According to GW (G₀W₀@r²SCAN), Al4As3Bi (space group P-43m) has a calculated energy band gap of 1.14 eV.
At the HSE06 hybrid DFT level, ordered Sc0.5Al0.25Ga0.25N (space group R3m) shows a calculated energy band gap of 1.80 eV.
According to HSE06 hybrid DFT, Cd2Sn2As2BiSb (space group C2) (at 0.5 GPa) (remark: doubtful: the gap is so narrow that the bands may be crossed or inverted) has a calculated energy band gap of 0.11 eV.
According to HSE06 hybrid DFT, KRbSnZn (space group P21/m) (+1.2% isotropic strain within the (001) plane) has a calculated energy band gap of 0.70 eV.